crystal	space group	case	method	remark	result
Ta₂NbRu	P4/mmm, No. 123	-1.5% (100) biaxial strain	r2SCAN	-	DOS within ~0.2 eV of E_F 0.478 states/eV per atom; avg. Fermi velocity v_F 5.721 10⁵ m/s; strain energy E_s 8.181 meV atom⁻¹; mean biaxial stress (tension positive) -5.349 GPa
PdNiGe	P4/nmm, No. 129	(110)-plane biaxial strain: +1.5%, cell clamped out of plane	HSE06	-	DOS within ~0.2 eV of E_F 0.137 states/eV per atom; strain energy E_s 7.638 meV atom⁻¹; mean biaxial stress (tension positive) 5.850 GPa
HfSnSi2CGe3	Cm	-	r2SCAN+SOC	-	DOS within ~0.2 eV of E_F 0.093 states/eV per atom
Rh₂GeSb	Pmc2₁, No. 26	-	r2SCAN	-	DOS within ~0.2 eV of E_F 0.163 states/eV per atom
Zr₂WN	P6₃/mmc, No. 194	-	HSEsol	-	DOS within ~0.2 eV of E_F 0.542 states/eV per atom
CaZrBi₂	R-3m, No. 166	+2.4% strain along [1-100], no Poisson relaxation	r2SCAN	-	DOS within ~0.2 eV of E_F 0.217 states/eV per atom; avg. Fermi velocity v_F 5.352 10⁵ m/s; strain energy E_s 4.622 meV atom⁻¹; uniaxial stress σ (positive in tension) 2.017 GPa
ZrTa₂NbSi₂	Cm, No. 8	-	WC	-	DOS within ~0.2 eV of E_F 0.624 states/eV per atom
Mn₃HgSe₂Te₂	P3m1, No. 156	-	PBEsol+SOC	not the ground state	DOS within ~0.2 eV of E_F 0.290 states/eV per atom; maximum site-projected spin moment 4.360 Bohr magnetons; largest magnitude of the atomic orbital moment μ_L 0.026 Bohr magnetons
Sn2Ge5C	Cmm2	+0.8% biaxial strain in the (100) plane	r2SCAN	-	DOS within ~0.2 eV of E_F 0.106 states/eV per atom; strain energy E_s 1.404 meV atom⁻¹; mean biaxial stress (tension positive) 1.224 GPa
Ni₃Sn	P6₃/mmc, No. 194	+0.8% (0001) biaxial strain	optB88-vdW	-	DOS within ~0.2 eV of E_F 0.634 states/eV per atom; strain energy E_s 1.430 meV atom⁻¹; mean biaxial stress (tension positive) 2.169 GPa
LaAgGa₂	R-3m, No. 166	-	r2SCAN	-	DOS within ~0.2 eV of E_F 0.413 states/eV per atom; avg. Fermi velocity v_F 6.047 10⁵ m/s
Zr₂InZn₆	P6/mmm, No. 191	-	PBEsol	-	DOS within ~0.2 eV of E_F 0.519 states/eV per atom; polycrystalline shear modulus in the Voigt-Reuss-Hill approximation 44.46 GPa; Hill Young's modulus E_H 115.7 GPa; elastic stiffness constant C11 171.5 GPa; elastic stiffness constant C12 61.62 GPa; elastic stiffness constant C13 78.64 GPa
Hf₂VTiN₄	Pmm2, No. 25	cell parameters taken from Hf₂ZrTiN₄	mBEEF	doubtful	DOS within ~0.2 eV of E_F 0.285 states/eV per atom; near-E_F spin polarization -32.18 %; maximum site-projected spin moment 2.213 Bohr magnetons
TiNbMoSi	P4mm, No. 99	-	PBEsol	-	DOS within ~0.2 eV of E_F 0.783 states/eV per atom; avg. Fermi velocity v_F 3.295 10⁵ m/s; polycrystalline shear modulus in the Voigt-Reuss-Hill approximation 86.29 GPa; Hill Young's modulus E_H 225.3 GPa; elastic stiffness constant C11 278.7 GPa; elastic stiffness constant C12 162.0 GPa
Ta₂MnFeRu₄	I4/mmm, No. 139	-	r2SCAN+rVV10	-	DOS within ~0.2 eV of E_F 0.498 states/eV per atom; near-E_F spin polarization 49.25 %; maximum site-projected spin moment 3.769 Bohr magnetons
ZrNiCdAl	P-6m2, No. 187	cell parameters taken from ZrNiAuAl	HSE06	-	DOS within ~0.2 eV of E_F 0.311 states/eV per atom